First-principles data

| crystal | symmetry | case | method | mean density of states in a window of roughly ±0.2 eV centred on E_F [states/eV per atom] |
|---|---|---|---|---|
| Ru | Fm-3m | (311) slab, slab thickness = 9.2 Å | GGA-PBE | 1.406 |